1. a-Al2O3 (7.2 OH/nm²), reaction [C11H19O2]* + Mo(CO)6 → [C11H19O2]Mo(CO)5* + CO at a full inhibitor layer of 2,2,6,6-tetramethyl-3,5-heptanedione (enol) (bound by Hthd + OH* → C11H19O2* + H2O; 1.8 per nm²), 1.11 nm² surface unit cell: r2SCAN+rVV10 (remark: one patch of a glass that a learned potential made; the slab has a lower form) qB(reacting O, TS) from Bader charge analysis -1.23 e, qB(reacting Mo, TS) from Bader charge analysis 1.46 e, qB(reacting C, TS) from Bader charge analysis 1.12 e
2. RhCl2* + H* → RhCl* + HCl* on Si-terminated RhSi(011) (MnP-type, b < a < c): optB88-vdW//rev-vdW-DF2 (remark: the same calculation in rev-vdW-DF2 missed its lab check; no saddle was found on the path) energy of the highest point on the proposed path relative to the reactants adsorbed separately 0.93 eV